Q: What does B3LYP-D4/C-PCM give for the second transition state in the aqueous cleavage of the Sn-N bond of SnF3-NHSn(OH)3 (a cluster model of the oxidised surface of a nitride of Sn) by HF2⁻ (3 further explicit waters, etchant at 1 mol/L, a path on which the metal first binds the new group; at this point: Sn-F forms, Sn-O breaks and H transfer)?
A: The Sn–N distance to the leaving group is 2.152 Å, the magnitude of the imaginary wavenumber is 133 cm-1, the length of the forming Sn–F bond is 2.503 Å and the ∠(incoming group···central atom–leaving group) is 68 deg.

Task: estimate the ωB97X-D3(BJ) result for the gas-phase ligand-exchange reaction Sn(N(CH$_3$)$_2$)4 + Al(CH$_3$)$_3$ → Sn(N(CH$_3$)$_2$)3(CH$_3$) + Al(N(CH$_3$)$_2$)(CH$_3$)$_2$.
Answer: R_Sn–N (reacting bond in reactant 1) 2.01 Å, Mayer bond order of the reacting Sn-N bond in the first reactant 0.87, q$_{Hirshfeld}$(Sn) in the first reactant 0.66 e, internuclear distance of the reacting Al–C bond in the second reactant 1.96 Å, Mayer bond index for the Al-C bond that reacts in the second reactant 1.05 and Hirshfeld charge of the aluminum atom in the second reactant 0.59 e